Simulation summary

r2SCAN+rVV10 gives Cl9 In2 Ta3 [C2/m] a Bader partial charge averaged over In sites of 0.81 e, a Bader partial charge averaged over Ta sites of 1.43 e and a Bader partial charge averaged over Cl sites of -0.66 e. r2SCAN predicts that Ag1 Ca6 Ga2 [P42/mnm] has a Bader partial charge averaged over Ca sites of 1.20 e, a Bader partial charge averaged over Ag sites of -1.56 e and a Bader partial charge averaged over Ga sites of -2.84 e.